Relaxed structures from a DFT study of the reaction N2H4* → NH2NH* + H* on Rh(211) precovered with 5.6 Cl per nm²

They can include metastable forms and reference structures, such as a clean host or a free molecule. Learned potentials proposed many of the starting structures, and made any amorphous part.

A slab (Cl6Rh72), relaxed in rev-vdW-DF2 with the first 36 atoms held:
78
Lattice="10.4379 0 0 -2.0876 10.227 0 0 0 25" pbc="T T F"
Rh 9.394 0.852 6
Rh 7.307 2.557 6
Rh 5.219 4.261 6
Rh 3.131 5.966 6
Rh 1.044 7.67 6
Rh -1.044 9.375 6
Rh 3.479 0 6.778
Rh 1.392 1.704 6.778
Rh -0.696 3.409 6.778
Rh 7.654 5.114 6.778
Rh 5.567 6.818 6.778
Rh 3.479 8.523 6.778
Rh 5.915 0.852 7.556
Rh 3.827 2.557 7.556
Rh 1.74 4.261 7.556
Rh -0.348 5.966 7.556
Rh 8.002 7.67 7.556
Rh 5.915 9.375 7.556
Rh 0 0 8.334
Rh 8.35 1.704 8.334
Rh 6.263 3.409 8.334
Rh 4.175 5.114 8.334
Rh 2.088 6.818 8.334
Rh 0 8.523 8.334
Rh 2.436 0.852 9.112
Rh 0.348 2.557 9.112
Rh 8.698 4.261 9.112
Rh 6.611 5.966 9.112
Rh 4.523 7.67 9.112
Rh 2.436 9.375 9.112
Rh 6.959 0 9.89
Rh 4.871 1.704 9.89
Rh 2.783 3.409 9.89
Rh 0.696 5.114 9.89
Rh -1.392 6.818 9.89
Rh 6.959 8.523 9.89
Rh 9.387 0.849 10.639
Rh 7.295 2.539 10.641
Rh 1.036 7.659 10.64
Rh -1.056 9.366 10.643
Rh 5.193 4.249 10.671
Rh 3.129 5.947 10.654
Rh 1.36 1.692 11.416
Rh 9.717 3.394 11.448
Rh 7.644 5.095 11.403
Rh 5.568 6.788 11.427
Rh 3.469 8.503 11.401
Rh 1.379 10.217 11.389
Rh 5.914 0.849 12.206
Rh 3.823 2.561 12.204
Rh 1.748 4.26 12.222
Rh -0.336 5.969 12.192
Rh 8.005 7.681 12.209
Rh 5.899 9.368 12.194
Rh 0.005 -0.001 13.004
Rh 8.345 1.698 13.006
Rh 6.268 3.388 12.988
Rh 2.054 6.841 12.97
Rh -0.004 8.531 13.009
Rh 4.191 5.102 13.082
Rh 2.423 0.805 13.676
Rh 0.325 2.527 13.724
Rh 8.673 4.222 13.706
Rh 6.629 5.981 13.699
Rh 4.506 7.687 13.729
Rh 2.418 9.374 13.682
Rh 4.89 1.653 14.447
Rh 6.932 0.013 14.456
Rh 2.752 3.321 14.522
Rh 0.735 5.118 14.491
Rh -1.376 6.93 14.49
Rh 6.984 8.567 14.455
Cl 3.993 6.027 15.341
Cl 7.646 5.124 15.72
Cl 0.635 3.156 16.018
Cl 0.374 6.88 16.062
Cl 6.096 9.63 16.346
Cl 4.19 2.681 16.383
